DFT results

Calculations on MnTiO₄ in Cmmm (species: H2) with r²SCAN+U yield an energy released on H₂ uptake of 2.50 eV per molecule and a relative mass taken up as H₂ in the first step of 0.60 %.